crystal  space group  method  result  measured
monoclinic Li2SbF5  Cm  r2SCAN  density 3.48 g/cm³; energy above competing phases 24 meV/atom; cohesive energy 4.07 eV/atom  -
Na6TeO6  P21/c  r2SCAN  density 3.58 g/cm³; energy above competing phases 43 meV/atom; cohesive energy 3.59 eV/atom  -
rhombohedral ZnMnTi2O6  R-3  r2SCAN+U  density 4.88 g/cm³; energy above competing phases 7 meV/atom  -
hexagonal EuZnGe  P63/mmc  r2SCAN  density 7.06 g/cm³; energy above competing phases -66 meV/atom; cohesive energy 3.18 eV/atom; states at Fermi level 0.52 per eV per atom  -
orthorhombic As2Se5  Fdd2  r2SCAN  density 3.88 g/cm³; energy above competing phases 30 meV/atom; cohesive energy 2.70 eV/atom  As2Se5 (amorphous, glass): density 4.53 g/cm³
triclinic Li5Cu6(P2O7)4  P-1  r2SCAN+U  density 3.66 g/cm³; energy above competing phases 17 meV/atom; states at Fermi level 0.18 per eV per atom  -
AlB2-type BaGa2  P6/mmm  r2SCAN+rVV10  density 5.39 g/cm³; energy above competing phases -48 meV/atom; cohesive energy 3.34 eV/atom; states at Fermi level 0.63 per eV per atom  -
triclinic Li7Nb12O24  P-1  r2SCAN  density 5.49 g/cm³; energy above competing phases 75 meV/atom; cohesive energy 6.23 eV/atom; states at Fermi level 0.14 per eV per atom  -
tetragonal CaBeSi2As4  I-4  r2SCAN  density 3.67 g/cm³; energy above competing phases 246 meV/atom; cohesive energy 3.62 eV/atom  -
Cs2NaSb  Cmcm  r2SCAN+rVV10  density 3.63 g/cm³; energy above competing phases 18 meV/atom; cohesive energy 1.93 eV/atom  -
tetragonal Mg3MnTe4  P-4m2  r2SCAN  density 3.99 g/cm³; energy above competing phases 8 meV/atom; cohesive energy 3.12 eV/atom  -
orthorhombic Fe2CuSn2  Pmma  r2SCAN  density 8.35 g/cm³; energy above competing phases 115 meV/atom; cohesive energy 3.83 eV/atom; states at Fermi level 0.33 per eV per atom  -
cubic GdFe2  Fd-3m  PBEsol  density 9.91 g/cm³; energy above competing phases -31 meV/atom; states at Fermi level 0.92 per eV per atom  -
orthorhombic LiV2N3  Cmcm  r2SCAN  density 4.12 g/cm³; energy above competing phases 9 meV/atom; cohesive energy 5.35 eV/atom; states at Fermi level 0.39 per eV per atom  -
cubic Ti3VC4  Pm-3m  r2SCAN  density 5.14 g/cm³; energy above competing phases 26 meV/atom; cohesive energy 7.01 eV/atom; states at Fermi level 0.29 per eV per atom  -
Fe2P2O7  P-1  r2SCAN+U  density 3.85 g/cm³; energy above competing phases -16 meV/atom  -